Calculated properties

Fr2RbGaF6 (space group Fm-3m), Ge_Ga defect, site fraction 1/4 | HISS | computed maximum bandgap in the neighbourhood of the Fermi energy 5.774 eV | computed energy of the lowest unoccupied state relative to the highest occupied state 1.881 eV | total spin magnetic moment of the cell 1 μ_B | largest local spin magnetic moment μ_spin 0.329 μ_B
Sc2RhGeSi (space group C2/m), neutral V_Sc defect (6-fold site), 30-site supercell | HSEsol | near-Fermi-level density of states (DOS, window half-width ≈ 0.4 eV) 0.371 states/eV per atom